First-principles data

monoclinic ZrO2 (space group P21/c), Nb on Zr's site next to Sc on Zr's site, charge +1, spin 1/2, about C1 symmetry, nucleus: Zr with 7 O at 2.06 to 2.26 Å, 2.26 Å from the atom with the most spin / PBEsol on HSE06 geometries (remark: a lower, rearranged state exists; the isotropic part is numerically unsure by about 3 MHz; the isotropic part lacks core polarization) / ⁹¹Zr isotropic hyperfine coupling constant: 7.01 MHz
HfZrO4 (space group Pc), Sr on Hf's site next to Sr on Hf's site, polar orthorhombic phase, Hf and Zr in alternate (001) planes, charge -1, spin 1/2, about C1 symmetry, nucleus: Zr with 7 O at 2.03 to 2.38 Å, 2.11 Å from the atom with the most spin / DD-PBE0 on HSE06 geometries (remark: this charge is never the stable one; the isotropic part is numerically unsure by about 3 MHz; the isotropic part lacks core polarization) / ⁹¹Zr isotropic hyperfine coupling constant: 14.0 MHz